Simulation summary

formula, theory, remark, result
step SiCH3* + H* → CH4* + Si* on the (0001) facet of Co, r2SCAN+rVV10//rev-vdW-DF2, the same calculation in rev-vdW-DF2 missed its lab check, activation energy relative to the separately adsorbed reactants 2.32 eV
Al-substituted Mo(110) with 25% Al in the first atomic layer, PBEsol, the added element's arrangement is assumed, workfunction 4.61 eV